DFT (r2SCAN) gives hcp Al(10$\bar{1}$0) surface a surface energy of 0.86 J/m2. In the lab, Al (Fm-3m) shows a mean surface energy of 0.98 J/m².

full matrix elements in PBEsol, on HSE06's bands predicts that Be$_4$GeO$_6$ (space group P3) (carriers: electrons) has an electron mobility from full matrix elements of 130 cm²/(V s).

DFT (r2SCAN) gives Tc$_2$MoGe(0 0 1) surface (space group P4$_2$/mmc) a work function of 4.36 eV.

HSE06, with r2SCAN's spin-orbit correction gives K$_3$NaTe$_2$O$_6$ (space group P$\bar{3}$) a theoretical band gap in the photodiode of 4.55 eV.

DFT (r2SCAN) gives SnZr$_2$GeTe$_2$ (space group P4/nmm) a density of 7.49 g/cm³, an energy above competing phases of 27 meV/atom, a cohesive energy of 4.65 eV/atom and a states at Fermi level of 0.20 per eV per atom.

DFT (r2SCAN) predicts that TiTaWSb (space group Pmmm) has a net magnetic moment of 0.00 μB/atom.

DFT (r2SCAN) predicts that Sn$_2$MgSrO$_6$ (space group R3) has a density of 5.82 g/cm³, an energy above competing phases of 61 meV/atom and a cohesive energy of 5.05 eV/atom.

PBEsol+U gives ZrMn$_3$Rb$_4$O$_2$F$_{10}$ (space group P4/mmm) a static dielectric constant of 27.1.

r2SCAN+rVV10 gives Bi$_4$Ba$_3$KO$_{12}$ (space group P$\bar{4}$2m) a volume of 15.9 Å³/atom.

hybrid DFT (HSE06) predicts that NbTaAg$_2$S$_4$ (space group P$\bar{6}$m2) has a theoretical band gap of 0.00 eV.

hybrid DFT (HSE06) gives HgCd3SnTe6 (space group Cc) a theoretical band gap of 0.64 eV.

derived from AMSET without the carriers' screening of phonons (r2SCAN's bands fitted to HSE06's, with spin-orbit coupling), and from the phonons' Boltzmann equation (r2SCAN) gives BiCu$_3$La$_3$Sb$_3$ (space group R3c) (temperature: 300) a peak figure of merit with holes at 900 K for the lattice scaled from 300 K of 1.67.